{"compound": "NaSi", "space_group": "C2/c", "system": "Ge substituting for Si (site 1 of 2), 1 in 16", "method": "PBEsol", "unit cell dimension a [angstrom]": 11.96, "cell length b [angstrom]": 6.403, "lattice parameter c [angstrom]": 10.94, "average distance from the impurity site to the 3 nearest atoms [angstrom]": 2.485, "lattice volume change on a per-atom basis [%]": 0.139}
{"compound": "HfSnO4", "space_group": "Cmmm", "system": "under +3% of biaxial strain in the (001) plane ({001} on the underlying tetragonal axes)", "method": "PBEsol", "unit cell dimension a [angstrom]": 6.977, "cell length b [angstrom]": 7.029, "lattice parameter c [angstrom]": 3.140}
{"compound": "zinc-blende InP", "method": "PBEsol", "unit cell dimension a [angstrom]": 5.870, "experiment": "a = 5.87 Å (300 K)"}
{"compound": "InAl3O6", "space_group": "R3", "system": "Ge substituting for Al (Ge_Al) (site 2 of 3), 1 out of 12", "method": "PBEsol", "unit cell dimension a [angstrom]": 4.990, "lattice parameter c [angstrom]": 13.48, "average distance from the impurity site to the 6 nearest atoms [angstrom]": 2.076, "lattice volume change on a per-atom basis [%]": 2.261}
{"compound": "rock-salt PbSe", "system": "As substituting for Se (As_Se), 1 out of 16", "method": "PBEsol", "unit cell dimension a [angstrom]": 6.082, "average distance from the impurity site to the 6 nearest atoms [angstrom]": 2.980, "lattice volume change on a per-atom basis [%]": -0.757}
{"compound": "rock-salt LiBr", "space_group": "Fm-3m", "method": "PBE", "unit cell dimension a [angstrom]": 5.513, "ρ [g/cc]": 3.443, "average nearest-neighbor distance [angstrom]": 2.756, "mean interatomic distance between bromine and its 6 nearest neighbouring atoms [angstrom]": 2.756, "experiment": "a = 5.5 Å (rock-salt, powder X-ray diffraction), density 3.46 g/cm³ (rock-salt)"}
{"compound": "HfZrTi2O8", "space_group": "Imm2", "method": "PBE", "unit cell dimension a [angstrom]": 6.737, "cell length b [angstrom]": 6.752, "lattice parameter c [angstrom]": 6.218}
{"compound": "MgCdTe2", "space_group": "R3m", "method": "PBE", "unit cell dimension a [angstrom]": 4.646, "lattice parameter c [angstrom]": 22.69, "ρ [g/cc]": 4.604, "average nearest-neighbor distance [angstrom]": 2.831, "shortest interatomic distance d_min [angstrom]": 2.820}
{"compound": "Cd3Zn2S3Se2", "space_group": "Cm", "method": "r2SCAN", "unit cell dimension a [angstrom]": 7.066, "cell length b [angstrom]": 4.080, "lattice parameter c [angstrom]": 17.01}
{"compound": "C15 HfMo2", "system": "Zr substituting for Hf (Zr_Hf), 1 out of 8", "method": "PBEsol", "unit cell dimension a [angstrom]": 7.500, "average distance from the impurity site to the 16 nearest atoms [angstrom]": 3.148, "lattice volume change on a per-atom basis [%]": 0.188}
{"compound": "Si3C2Ge", "space_group": "P21", "system": "B substituting for C (site 1 of 2), 1 in 8", "method": "PBEsol", "unit cell dimension a [angstrom]": 4.768, "cell length b [angstrom]": 4.715, "lattice parameter c [angstrom]": 7.541, "average distance from the impurity site to the 4 nearest atoms [angstrom]": 2.009, "lattice volume change on a per-atom basis [%]": 1.425}
{"compound": "MoWTe4", "system": "freestanding sheet", "method": "PBEsol", "remark": "doubtful", "unit cell dimension a [angstrom]": 3.430, "cell length b [angstrom]": 6.262}
{"compound": "TiTaRu2", "space_group": "P4/mmm", "method": "r2SCAN", "unit cell dimension a [angstrom]": 3.097, "lattice parameter c [angstrom]": 6.288, "ρ [g/cc]": 11.86, "average nearest-neighbor distance [angstrom]": 2.681, "shortest interatomic distance d_min [angstrom]": 2.666}
{"compound": "1T-TiSe2", "space_group": "P-3m1", "method": "r2SCAN+D3(BJ)", "unit cell dimension a [angstrom]": 3.538, "lattice parameter c [angstrom]": 6.042, "experiment": "a = 3.535, c = 6.004 Å (octahedral)"}
{"compound": "In2GaAlO6", "space_group": "Cm", "system": "Cd substituting for In (Cd_In) (4-fold site), 1 out of 6", "method": "PBEsol", "unit cell dimension a [angstrom]": 12.23, "cell length b [angstrom]": 3.185, "lattice parameter c [angstrom]": 5.959, "average distance from the impurity site to the 4 nearest atoms [angstrom]": 2.155, "lattice volume change on a per-atom basis [%]": -0.419}
{"compound": "Ba2HfZrO6", "space_group": "P4/mmm", "system": "N substituting for O (N_O) (next to 2 Hf), 1 out of 18", "method": "PBEsol", "unit cell dimension a [angstrom]": 5.899, "lattice parameter c [angstrom]": 4.204, "average distance from the impurity site to the 2 nearest atoms [angstrom]": 2.146, "lattice volume change on a per-atom basis [%]": 0.686}